cubic CCaNi3 [Pm-3m] by LDA → volume 11.5 Å³ per atom
hexagonal CoNi2Pd [P-6m2] by PET-OMat-S (machine-learned potential) → lowest optical phonon at the zone centre (negative if imaginary) 75.17 cm⁻¹